DFT (PBEsol) gives CuGaClBr3 (P1) a θ_D^el of 136.5 K.